Crystal  Case  Method  Remark  log10 of the equilibrium fractional coverage of the molecular (non-dissociated) precursor state at 250 °C, ignoring its reactions
amorphous SiO2 with 4.1 OH per nm²  (1,3-cyclohexadiene)(p-cymene)ruthenium adsorbed on a full inhibitor layer of bis(dimethylamino)dimethylsilane (bound by SiMe2(NMe2)2 + H* → SiC4H12N* + C2H7N; 2.1 per nm²), 1.45 nm² cell, gas at 10 Pa  transition-state theory on rev-vdW-DF2//r2SCAN+rVV10  not checked against measurements; one patch of a glass that a learned potential made; the slab has a lower form; with estimated vibrations  -8.9